Formula & Case & Theory & Remark & Shortest Al–Ni bond length [Å] & d_max(Al–Ni) [Å] & Minimum Al–Al bond length [Å] & Longest Al–Al bond length [Å] & Al(surface)-C(adsorbate) bond distance [Å] \\
\hline
bare NiAl(110) & surface Al atom (bonded to 6 Ni and 2 Al, and to C of the adsorbate; 0.2 Å above the adsorbate-free surface's top heavy atom) beside intact adsorbed CF3, coverage 1.08 per nm² & r²SCAN+rVV10 & at best metastable, as a reacted form is lower & 2.54 & 2.65 & 2.89 & 2.90 & 2.08 \\